Calculated properties

Q: What does DFT-PBEsol give for wurtzite ZnTe (remark: doubtful)?
A: The static dielectric constant is 11.0.
In the lab, ZnTe (zincblende, F-43m) shows a static permittivity of 10.3.